Computed values

Calculations on a (100) slab of orthorhombic BAl2P2As (space group #44) (5.5 Å thick) with DFT-PBEsol yield an ionization energy of 5.4 eV.

Calculations on an ultrathin sheet of monoclinic In6Se3Te2S (space group #8) (1L) with PBE+D3(BJ) yield a mean distance to the nearest neighbour of 2.658 Å, a height between the outermost atoms of 5.578 Å and a lattice constant a of 7.091 Å.